InAu2Sb (R-3m), (11-20) surface, 6.3 Å film by r²SCAN (remark: doubtful: the cell's symmetry or starting geometry may have kept it from a lower structure) → vacuum work function 4.76 eV